Calculated properties

ordered Sn0.5Ge0.5O2 in Cmmm, temperature: 300 by hybrid DFT (HSE06) => lattice part of the thermal conductivity parallel to c at room temperature (Boltzmann transport theory, HSE06 hybrid DFT) 40.57 W m⁻¹ K⁻¹